HSE06 on r2SCAN geometries run on amorphous InGaZnO4 (cooled at 270 K/ps), O atom (of a hydroxyl; neighbours Ga at 1.87 Å (which has 4 O), Zn at 2.09 Å (5 O), Ga at 2.29 Å (5 O); H at 0.980 Å; 0.98 Å from the defect) at interstitial H (charge -1; as a hydroxyl; nearest metals Ga at 2.3 Å, Ga at 2.3 Å, Zn at 2.4 Å, Zn at 2.5 Å and In at 3.2 Å) (remark: such values missed their lab check; a learned potential made the glass; metals trap two of the electrons, and in HSE06 such forms are almost never as stable as charge +1; includes a lasting rearrangement of the glass) finished: quadrupole coupling C_Q of ¹⁷O = -4.74 MHz, field-gradient asymmetry η = 0.82